When Cu2InGaO4 [P-3m1] is calculated with PBE, the elastic stiffness c33 is 378.3 GPa, the elastic stiffness c44 is 23.33 GPa, the Voigt-Reuss-Hill Poisson ratio ν<sub>VRH</sub> is 0.356, the polycrystalline longitudinal sound velocity is 5.551 km s⁻¹, the S-wave velocity of the polycrystalline material is 2.623 km s⁻¹ and the elastic Debye temperature θ<sub>D</sub> is 376.3 K.
We ran PBE on cristobalite-type BPO4 [I-4] and found that its elastic stiffness c33 is 160.8 GPa, its elastic stiffness c44 is 63.95 GPa, its Voigt-Reuss-Hill Poisson ratio ν<sub>VRH</sub> is 0.112, its polycrystalline longitudinal sound velocity is 7.240 km s⁻¹, its S-wave velocity of the polycrystalline material is 4.786 km s⁻¹ and its elastic Debye temperature θ<sub>D</sub> is 700.7 K.